Computed values

YCuSi (P4/nmm); DFT (PBEsol); bulk modulus: 103 GPa
Cu$_5$Ga (Cmmm); DFT (PBEsol); volume: 11.8 Å³/atom
Sc$_2$SeTe (R3m); DFT (PBEsol); volume: 22.2 Å³/atom
La$_3$ZrO (Pm-3m); DFT (r2SCAN); energy of formation: -1.14 eV/atom
TiCuAl$_2$ (I-4m2); PET-OMat-S (machine-learned potential); lowest optical phonon at the zone centre (negative if imaginary): 160.2 cm⁻¹
VRh (Pm-3m); PBEsol+SOC; net moment: 0.80 μB/atom
Ti$_3$V$_3$Mo$_2$WCo$_3$ (Imm2); SevenNet-0 (machine-learned potential); transverse speed of sound in a polycrystal: 1.977 km/s; elastic Debye temperature: 277.7 K
Mo$_8$Pd (I4/mmm); MACE-MPA-0 (machine-learned potential); bulk modulus: 264 GPa
Mg$_2$Cd$_3$S$_2$Te$_3$ (Imm2); r2SCAN+D3(BJ)-ATM; mean electronic relative permittivity: 5.793; long-wavelength refractive index (mean over directions): 2.407
SnZn3Se2STe (Cm); DFT (r2SCAN); lowest optical phonon at the zone centre (negative if imaginary): 62.29 cm⁻¹
Zr$_4$TiZn (P4/mmm); DFT (PBEsol); volume: 19.9 Å³/atom
Ta$_2$W$_4$Ti (R-3m); hybrid DFT (HSE06); density of states within about 0.2 eV of the Fermi level: 0.748 states/eV per atom; shear modulus (Hill average): 89.29 GPa; Young's modulus (Hill average): 239.9 GPa; elastic constant C11: 381.1 GPa; elastic constant C12: 195.0 GPa; elastic constant C13: 181.4 GPa
Rb2HOBr (P21/m); DFT (PBEsol); lowest optical phonon at the zone centre (negative if imaginary): 33.50 cm⁻¹; mean electronic relative permittivity: 2.608; long-wavelength refractive index (mean over directions): 1.615
P$_4$S$_5$ (P2$_1$); r2SCAN+D3(BJ)-ATM; energy of formation: -0.25 eV/atom; vs expt.: formation enthalpy = -72.8 kcal/mol, or -0.351 eV/atom (298 K)
In4P3Sb (I-42m); r2SCAN+SOC (remark: doubtful: it includes the strain energy of another functional's geometry); energy of formation: -0.32 eV/atom
HfZrTi$_2$Ta$_4$Ge$_4$ (Amm2), at 16 GPa; DFT (PBEsol); calculated band gap: 0.00 eV